First-principles data

We ran r2SCAN+rVV10 on a hexagonal AuSn (10-11)/hexagonal CdS (10-10) stack and found that its shortest film–substrate distance is 2.42 Å and its dipole potential step across the interface is -0.617 eV.

When an orthorhombic ZrTe5 (010)/hexagonal WC (10-11) stack is calculated with r2SCAN+rVV10, the work per unit area to separate the interface into two free surfaces is 1.54 J/m², the shortest film–substrate distance is 2.71 Å and the work function difference (ZrTe5 minus WC) is 0.337 eV.

We ran r2SCAN+rVV10 on a cubic Ar (100)/tetragonal Ca4Sb2O (001) stack and found that its work per unit area to separate the interface into two free surfaces is 0.103 J/m², its shortest film–substrate distance is 3.14 Å and its dipole potential step across the interface is -0.528 eV.

We ran r2SCAN+rVV10 on I-42d ZnGeAs2(110) on Pm-3m SrTiO3(110) and found that its work per unit area to separate the interface into two free surfaces is 1.09 J/m², its shortest film–substrate distance is 1.87 Å and its dipole potential step across the interface is 1.16 eV.